Simulation summary

Compound & Space group & Case & Theory & Surface energy per unit area [J m⁻²] \\
\hline
ScAuIn(10$\bar{1}$0) & P6$_{3}$/mmc & 12.4 Å thin film & r2SCAN & 1.32 \\